Computed values

## tetragonal BaSrBiF (P4/nmm)
GGA-PBEsol results
remark: doubtful
static k value: 20.2

## rhombohedral Pb2Ge2STe3 (R3m)
GGA-PBEsol results
calculated minimum vertical band gap: 0.491 eV

## tetragonal SrGaAlSe4 (P4/nbm)
GGA-PBEsol results
elastic-constant Debye temperature TD: 237.2 K

## rhombohedral SrLaPSe (R3m), +1.6% biaxial strain parallel to (0001)
r²SCAN results
static k value: 18.7

## tetragonal Mg2TaCu (I4/mmm)
EAM (force field) results
C44: 42.93 GPa
Poisson's ratio (Hill): 0.323
aggregate compressional wave velocity VP: 4.201 km s⁻¹
polycrystalline shear wave velocity: 2.148 km s⁻¹
elastic-constant Debye temperature TD: 270.9 K

## monoclinic BaScAuTe3 (P21/m)
GGA-PBEsol results
GH: 15.45 GPa
Hill-averaged Young's modulus: 40.64 GPa
Poisson's ratio (Hill): 0.315
aggregate compressional wave velocity VP: 2.834 km s⁻¹
polycrystalline shear wave velocity: 1.472 km s⁻¹
elastic-constant Debye temperature TD: 158.6 K

## trigonal HfSeTe (P3m1), at 3 GPa
HSE06+D3(BJ) results
atomic volume: 24.2 Å³/atom

## chalcopyrite AgAlS2, under uniaxial strain of +1% in the [001] direction
r²SCAN results
static k value: 7.6

## tetragonal NbRuNiAl (I-4m2)
HSE results
bulk modulus K: 222 GPa

## tetragonal ordered Ge0.5Si0.5O2 (I41md), uniaxial [110] strain of +2%, laterally clamped
GW (G0W0 from r²SCAN) results
calculated minimum vertical band gap: 5.825 eV

## trigonal Zr2NbN3 (P-3m1)
rev-vdW-DF2 results
DOS within ~0.2 eV of EF: 0.358 states/eV per atom

## cubic AlAs, at 6 GPa
SCAN results
calculated minimum vertical band gap: 3.133 eV
lab value: AlAs (zincblende, F-43m) at ambient pressure: smallest direct gap = 3.14 eV (300 K, transmission)

## orthorhombic La2PtCuZn4 (Amm2)
optB86b-vdW results
DOS within ~0.2 eV of EF: 0.463 states/eV per atom

## cubic La6Al2O (Fm-3m), under uniaxial strain of -0.75% in the [110] direction
r²SCAN results
remark: without LO-TO splitting
maximum zone-center phonon frequency (no LO-TO splitting): 276 cm-1

## orthorhombic Pb3SeTe2 (Immm), constrained to the Ba3SeTe2 lattice
PET-MAD-S 1.6 (machine-learned potential) results
frequency of the lowest Γ-point optical mode (negative values denote imaginary frequencies): -82.12 cm-1

## rhombohedral CsBrF2 (R-3m)
HSE results
mass per unit volume: 3.237 g/cm^3
mean nearest-neighbour (NN) spacing: 2.231 Å
cell parameter a: 4.912 Å
average Cs-site bond length (6 nearest neighbors): 3.049 Å